First-principles data

Task: estimate the r²SCAN+rVV10 result for a Hf dopant on a Nb site in NbVO5 (Pnma, orthorhombic) (1/4 substitution) (remark: doubtful: the moment doesn't fit the electron count, so bands are partly filled on this k-mesh).
Answer: net spin moment of the cell 0.503 μB and largest spin moment on one atom 0.265 μB